| crystal | symmetry | functional | result | experiment |
|---|---|---|---|---|
| C10H16O4 | No. 2 | r2SCAN+rVV10 | elastic constant C11 36.1 GPa; elastic constant C12 11.1 GPa; elastic constant C13 11.7 GPa; elastic constant C22 26.2 GPa; elastic constant C23 9.3 GPa; elastic constant C33 23.8 GPa | - |
| La2YSnO | No. 123 | r2SCAN | V/N 24.7 Å^3/atom | - |
| Sc2ZrTiP4 | No. 10 | r2SCAN | Sc 3d contribution to N(EF) in states per eV per Sc atom 0.38; Zr 4d contribution to N(EF) in states per eV per Zr atom 0.73; Ti 3d contribution to N(EF) in states per eV per Ti atom 1.60; P 3p contribution to N(EF) in states per eV per P atom 0.12 | - |
| Y3Zn4Ga4 | Immm | r2SCAN | average volume of yttrium atoms by Bader partitioning 16.7 Å^3; average volume of zinc atoms by Bader partitioning 18.7 Å^3; average volume of gallium atoms by Bader partitioning 21.9 Å^3 | - |
| LaPdGe2 | No. 71 | r2SCAN | 400–700 nm absorption cross section per volume of a sphere in water in the small-particle limit 15 μm²/μm³; 700–1350 nm absorption cross section per volume of a sphere in water in the small-particle limit 5.9 μm²/μm³ | - |
| spinel cobalt ferrite | - | r2SCAN+U | B/G ratio 2.56; longitudinal sound velocity 7.34 km/s; sound velocity vT (shear mode) 3.72 km/s; mean sound speed 4.17 km/s; Debye temperature θD 562 K; amorphous limit of the lattice thermal conductivity 1.7 W m⁻¹ K⁻¹ | - |
| Ni6CuZn | P-6m2 | r2SCAN | density of electronic states at εF 0.71 per eV per atom | - |
| C11H10Cl2N2 | No. 9 | r2SCAN+rVV10 | me* at 2° from c 20 m_e; CB effective mass me* at 2° from the a* direction 30 m_e | - |
| PtRhTe2 | No. 160 | r2SCAN+rVV10 | ΔEf -0.27 eV/atom | - |
| TaBe | Cmcm | r2SCAN | average volume of tantalum atoms by Bader partitioning 17.1 Å^3; average volume of beryllium atoms by Bader partitioning 6.7 Å^3 | - |
| NiTi2O2(PO4)2 | No. 14 | r2SCAN+U | modulus of the titanium nuclear quadrupole coupling e²Qq/h 31.4 MHz; highest zero-field quadrupole resonance frequency of the Ti nuclei 6.64 MHz; main component Vzz of the EFG tensor at P 0.70 ×10²¹ V/m²; asymmetry parameter of the electric field gradient at P 0.23 | - |
| Pt7SnSi2 | No. 139 | r2SCAN | resistivity × MFP, worst axis 18.9 ×10⁻¹⁶ Ω m² | - |
| cotunnite (plumbous chloride) | - | r2SCAN+rVV10 | ΔEf -1.45 eV/atom | formation enthalpy -359 kJ/mol (orthorhombic) |
| TiIrPdAl | No. 119 | r2SCAN | average interband contribution to Im(ε) in the 800–2500 nm range 30 | - |
| C15H14O4 | No. 2 | HSE06 | computed band gap 4.02 eV | - |
| CrRh4CuAl2 | No. 123 | r2SCAN | resistivity × MFP, worst axis 22.1 ×10⁻¹⁶ Ω m² | - |